PBEsol on HSE06 geometries predicts that Os on Zn's site in wurtzite ZnO in P63mc (charge +1, spin 3/2, about Cs symmetry, nucleus: Zn with 4 O at 1.95 to 1.97 Å, 3.53 Å from the atom with the most spin, mean of 2 alike) (remark: the ground state is unsure; the isotropic part lacks core polarization) has an isotropic ⁶⁷Zn hyperfine coupling a of 5.89 MHz and an axial ⁶⁷Zn hyperfine coupling b (A∥ = a + 2b) of 0.31 MHz.